Computed values

Within PBEsol, ordered Ge₀.₅Si₀.₅O₂ in I-4, no. 82 (-3% uniaxial strain along [100]) (remark: doubtful) is found to have a direction-averaged hole mass m_h (harmonic mean) of 6.348 m0.